## complex of one oxygen vacancy and 2 additional hydrogen atoms near the boundary between an amorphous Al₂O₃ film and bixbyite-phase In₂O₃(001), 5.2 Å into the a-Al₂O₃ from interface 1
HSE06 results
remark: one site in one model; a nearby site is lower; a lower state of another sort isn't counted; a lower structure may be missing; not checked against measurements
total binding energy with respect to 2 isolated H atoms (positive = stable), with the charge state held at +2: 6.33 eV

## bare (110)-oriented tungsten surface, C atom (bonded to H, 2 C and Ru, and to W of the surface) of intact adsorbed RuCp2, adsorbed at an areal density of 0.88/nm²
r2SCAN on r2SCAN+rVV10 geometries results
remark: partly dissociated, with a bond stretched by over 18%
Bader atomic charge q(C) in the electronic ground state: -0.35 e
C Bader charge (core-hole state, incl. hole charge): -1.23 e
number of electrons gained by the adsorbate on core-hole formation from Bader analysis, which overestimates the charge transfer: 0.82

## CoSi₂ (cobalt disilicide), (331) surface plane, fluorite-type, no reconstruction, stepped surface with (111) terraces ending in a full Si-Co-Si layer, edge termination ranked second in stability by PBEsol at the midpoint of the chemical potential range, minimum coordination number 4 (on Si), 1 extra Si atom per period with respect to the crystal and its terraces
LDA on rescaled PBEsol geometries results
remark: not checked against measurements
E_vac − E_F: 5.40 eV

## one Al atom on free-standing graphene with a four-atom hole (one C and its three neighbours)
rev-vdW-DF2 on r2SCAN+rVV10 geometries results
remark: not checked against measurements; leaving the opening costs more; this method shows no barrier at that structure
barrier to cross the sheet from its most stable binding site: -0.03 eV

## amorphous In₂O₃ (a-In₂O₃), O atom (bonded to 3 In; 2.68 Å from the defect) at an O vacancy (charge +2; the missing O was bonded to 3 In; nearest metals In at 2.5 Å, In at 2.9 Å, In at 3.2 Å, In at 3.6 Å and In at 3.8 Å)
r²SCAN results
remark: such values missed their lab check; a learned potential made the glass; includes a lasting rearrangement of the glass
NQCC C_Q for ¹⁷O: 3.88 MHz
asymmetry parameter η of the electric field gradient tensor: 0.63

## Si (elemental silicon) in P6₃/mmc, no. 194, substitutional Pb on the Si site at the I3 (T2) (0001) stacking fault, defect charge of 0
r2SCAN (VASP) results
QTAIM charge of Pb in the site adjacent to the fault plane: -0.2 e
distance from Pb on the site closest to the fault plane to its nearest Si neighbor: 2.569 Å
Pb off-site displacement (site nearest the fault plane): 0.02 Å
Q_Bader(Pb), far from the fault: -0.2 e
smallest lead–silicon separation well away from the fault: 2.576 Å
off-center displacement of Pb far from the fault: 0.02 Å

## dissociative (e,2e) reaction of gas-phase CF₃CN leading to neutral CF₂CN and the F⁺ ion, parent molecule: trifluoroacetonitrile
ωB97M-V//ωB97X-D3(BJ) results
0 K thermochemical limit for the reaction: 22.45 eV

## amorphous Si3N4 with 4.3 NH2 and 4.3 NH per nm², MoO2Cl2 adsorbed on a full inhibitor layer of pinacolborane (bound by HBpin + H* → BC6H12O2* + H2; 1.7 per nm²), 1.16 nm² cell, gas at 10 Pa
transition-state theory on r2SCAN+rVV10 results
remark: not checked against measurements; one patch of a glass that a learned potential made; the slab has a lower form; with estimated vibrations
log10(θ) at adsorption-desorption equilibrium for the intact molecule, 400 °C, reactions ignored: -7.6